Computed values

AlPSe4 (C2/c) by r2SCAN and r2SCAN+rVV10 → maximum polar-mode LO frequency ω_LO 481 cm⁻¹